compound & symmetry & functional & remark & electron effective mass [mₑ] \\
\hline
ordered AlAs$_{0.5}$Sb$_{0.5}$ & R3m & TASK & - & 0.33 \\
ordered Ga$_{0.625}$In$_{0.375}$P & P3m1 & DFT-PBEsol & - & 0.17 \\
InGa$_2$Al$_3$Sb$_6$ & P3m1 & DFT-HSE06 & - & 0.07 \\
CsSnH$_2$Br & Cm & HISS & - & 0.51 \\
Mg$_3$Pb$_2$HgS$_6$ & P3m1 & vdW-DF & doubtful & 0.31 \\
Ag$_2$ScBSe$_4$ & I$\bar{4}$ & DFT-PBEsol & - & 1.08 \\
LuHBr$_2$ & P6$_3$/mmc & vdW-DF-C09 & - & 0.77 \\
AgCdInSe3 & Cm & r2SCAN+D3(BJ)-ATM & doubtful: the gap is so narrow that the bands may be inverted & 0.06 \\
Cs$_2$K$_2$OAt$_2$ & I4/mmm & DFT-HSE06 & - & 0.31 \\
Cd$_4$SnGeO$_8$ & C2/m & HSE12 & - & 0.24 \\
LaBiO$_2$Te & I4mm & DFT-PBEsol & - & 0.17 \\
Cd$_2$AlBiO$_6$ & R3 & DFT-PBEsol & - & 0.18 \\
YLu$_3$O$_8$ & Cm & DFT-PBEsol & - & 3.66 \\
Fr$_2$Li$_3$I$_4$Br & C2/m & r2SCAN+D3(BJ)-ATM & - & 0.31 \\
CsHI$_2$ & I4/mcm & DFT (LDA) & - & 0.30 \\
Mg$_2$CdZnS$_4$ & P$\bar{4}$m2 & DFT (LDA) & - & 0.19 \\
GaBNAs & P-6m2 & rMGGAC & - & 0.14 \\
CaTlSbBr$_2$F$_4$ & C2 & TASK & doubtful & 0.86 \\
ScY$_2$AlN$_4$ & R$\bar{3}$m & DFT-r2SCAN & - & 0.29 \\
Bi$_2$Sb$_2$S$_3$Se$_3$ & R3m & rVV10 & - & 0.18 \\
K$_4$Pd$_2$TeSe$_3$ & Cm & DFT-PBEsol & doubtful & 0.45 \\
Al$_2$PbBr$_6$ & R3 & rVV10 & - & 1.53 \\
Sr$_3$S$_2$Te & P$\bar{3}$m1 & DFT-PBEsol & - & 0.37 \\
Li$_5$AgH$_4$At$_2$ & C222 & DFT-r2SCAN & - & 0.67 \\
MgSnSeO$_6$ & P312 & PBEsol+D3 & - & 0.26 \\
Na$_2$CaMgAs$_2$ & P$\bar{4}$m2 & DFT-PBEsol & - & 0.14 \\
HgTeSeS & C2/m & r2SCAN+D3(BJ) & doubtful & 0.26 \\
SnCdSeTe & P63mc & MS1 & - & 0.14 \\
SrBe$_2$PAs & I4mm & WC+SOC & - & 0.61 \\
La2CdPbO4Br2 & Amm2 & rSCAN & - & 0.97 \\
NaScIn$_2$Cl$_6$ & R3 & optB88-vdW & doubtful & 2.94 \\
Na$_2$LaO$_6$I & R$\bar{3}$ & DFT-PBEsol & - & 0.77 \\